Calculated properties

- vacancy-ordered double perovskite Rb2TeBr6: r2SCAN+rVV10 (remark: has imaginary modes) most imaginary phonon frequency -15 cm-1, highest phonon frequency 229 cm-1, highest longitudinal phonon frequency at gamma 227 cm-1
- RbLaSnS4 (space group P21/m): r2SCAN+rVV10 (remark: has imaginary modes) most imaginary phonon frequency -73 cm-1, highest phonon frequency 402 cm-1, highest longitudinal phonon frequency at gamma 402 cm-1
- Ti2GeO6 (space group P42/mnm): DFT (r2SCAN) (remark: has imaginary modes) most imaginary phonon frequency -46 cm-1, highest phonon frequency 817 cm-1
- WO3 (space group Pbcm): DFT (r2SCAN) (remark: has imaginary modes) most imaginary phonon frequency -54 cm-1, highest phonon frequency 1087 cm-1
- Bi2ZrO5 (space group Pnma): DFT (r2SCAN) (remark: has imaginary modes) most imaginary phonon frequency -19 cm-1, highest phonon frequency 636 cm-1, highest longitudinal phonon frequency at gamma 636 cm-1
- weberite Na2NiGaF7: r2SCAN+U (remark: has imaginary modes) most imaginary phonon frequency -33 cm-1, highest phonon frequency 620 cm-1, highest longitudinal phonon frequency at gamma 607 cm-1
- Bi3SeS3 (space group P21/m): r2SCAN+rVV10 (remark: has imaginary modes) most imaginary phonon frequency -69 cm-1, highest phonon frequency 287 cm-1
- Ba3ZnGe2O8 (space group P-3m1): DFT (r2SCAN) (remark: has imaginary modes) most imaginary phonon frequency -61 cm-1, highest phonon frequency 874 cm-1, highest longitudinal phonon frequency at gamma 873 cm-1
- Ag3Cl2F (space group I4/mmm): DFT (r2SCAN) (remark: has imaginary modes) most imaginary phonon frequency -24 cm-1, highest phonon frequency 316 cm-1, highest longitudinal phonon frequency at gamma 316 cm-1
- lacunar spinel AlV4S8 (space group F-43m): DFT (r2SCAN) (remark: has imaginary modes) most imaginary phonon frequency -49 cm-1, highest phonon frequency 465 cm-1
- Pr2NCl3 (space group Ibam): DFT (r2SCAN) (remark: has imaginary modes) most imaginary phonon frequency -36 cm-1, highest phonon frequency 618 cm-1
- Ca2GeS4 (space group Ama2): DFT (r2SCAN) (remark: has imaginary modes) most imaginary phonon frequency -38 cm-1, highest phonon frequency 423 cm-1, highest longitudinal phonon frequency at gamma 423 cm-1
- CuMg14CoO16 (space group Pmmm): r2SCAN+U (remark: has imaginary modes) most imaginary phonon frequency -268 cm-1, highest phonon frequency 684 cm-1, highest longitudinal phonon frequency at gamma 682 cm-1
- SrYAuS3 (space group Cmcm): DFT (r2SCAN) (remark: has imaginary modes) most imaginary phonon frequency -29 cm-1, highest phonon frequency 306 cm-1
- theta-Ni2Si (space group P63/mmc): DFT (r2SCAN) (remark: has imaginary modes) most imaginary phonon frequency -71 cm-1, highest phonon frequency 421 cm-1
- LiSbF4 (space group P213): DFT (r2SCAN) (remark: has imaginary modes) most imaginary phonon frequency -17 cm-1, highest phonon frequency 646 cm-1, highest longitudinal phonon frequency at gamma 646 cm-1
- Rb2KCoF6 (space group C2/m): r2SCAN+U (remark: has imaginary modes) most imaginary phonon frequency -21 cm-1, highest phonon frequency 549 cm-1, highest longitudinal phonon frequency at gamma 549 cm-1
- Ba2ZrW2N6 (space group R-3m): DFT (r2SCAN) (remark: has imaginary modes) most imaginary phonon frequency -76 cm-1, highest phonon frequency 1050 cm-1
- Ag4AuF5 (space group Immm): DFT (r2SCAN) (remark: has imaginary modes) most imaginary phonon frequency -14 cm-1
- RbFeF4 (space group P4/mmm): r2SCAN+U (remark: has imaginary modes) most imaginary phonon frequency -87 cm-1, highest phonon frequency 632 cm-1, highest longitudinal phonon frequency at gamma 610 cm-1
- SrCrF6 (space group R-3): r2SCAN+U (remark: has imaginary modes) most imaginary phonon frequency -23 cm-1, highest phonon frequency 702 cm-1, highest longitudinal phonon frequency at gamma 702 cm-1
- Bi2Fe2Ga2O9 (space group Pbam): r2SCAN+U (remark: has imaginary modes) most imaginary phonon frequency -33 cm-1, highest phonon frequency 877 cm-1, highest longitudinal phonon frequency at gamma 877 cm-1
- cubic K2PtBr6: r2SCAN+rVV10 (remark: has imaginary modes) most imaginary phonon frequency -27 cm-1, highest phonon frequency 245 cm-1, highest longitudinal phonon frequency at gamma 244 cm-1
- Cu2CoF9 (space group C2/m): r2SCAN+U (remark: has imaginary modes) most imaginary phonon frequency -220 cm-1, highest phonon frequency 646 cm-1, highest longitudinal phonon frequency at gamma 638 cm-1
- BaMgCo2F8 (space group P-1): r2SCAN+U (remark: has imaginary modes) most imaginary phonon frequency -19 cm-1, highest phonon frequency 551 cm-1, highest longitudinal phonon frequency at gamma 551 cm-1
- YNbO2(TeO3)2 (space group Cmce): DFT (r2SCAN) (remark: has imaginary modes) most imaginary phonon frequency -72 cm-1, highest phonon frequency 949 cm-1
- La2MgTiO6 (space group R-3): DFT (r2SCAN) (remark: has imaginary modes) most imaginary phonon frequency -28 cm-1, highest phonon frequency 731 cm-1
- Y2MnSbO7 (space group Imma): r2SCAN+U (remark: has imaginary modes) most imaginary phonon frequency -154 cm-1
- Ag3CrF8 (space group C222): r2SCAN+U (remark: has imaginary modes) most imaginary phonon frequency -19 cm-1
- ZnNiCr4Se8 (space group F-43m): DFT (r2SCAN) (remark: has imaginary modes) most imaginary phonon frequency -61 cm-1
- La5AgPb3 (space group P63/mcm): DFT (r2SCAN) (remark: has imaginary modes) most imaginary phonon frequency -30 cm-1, highest phonon frequency 117 cm-1
- Ba2MnUO6 (space group Fm-3m): r2SCAN+U (remark: has imaginary modes) most imaginary phonon frequency -84 cm-1, highest phonon frequency 705 cm-1